TiAgAl2 (I-4m2), neutral Al-on-Ag antisite, 36-atom cell, from the pure elements by MACE-MPA-0 (machine-learned potential) → formation energy -0.84 eV
Sn<sub>6</sub>GeSi<sub>5</sub> (#156), v<sub>Sn</sub> (q = 0) (site 4 of 6), 36-atom cell, chemical potentials of the pure elements by MACE-MPA-0 (machine-learned potential) → formation energy 0.23 eV